Calculated properties

Within r²SCAN+rVV10, the (11-20) ScZrPSe surface in R3m (3.7 Å slab) is found to have a vacuum work function of 3.98 eV.
Within HSE06 hybrid DFT, the (110) Hf2AgCu surface in P4mm (14.1 Å slab) is found to have a vacuum work function of 4.34 eV.
the (100) BaGa2Ge2 surface in I4/mmm (17.8 Å slab) was studied in r²SCAN+D3(BJ)-ATM, where its vacuum work function equals 3.71 eV.
A (110)-oriented film of LuCd (around 13 angstroms thick, outermost cadmium swapped out for palladium) was studied in r2SCAN meta-GGA (remark: doubtful), where its vacuum work function equals 3.46 eV.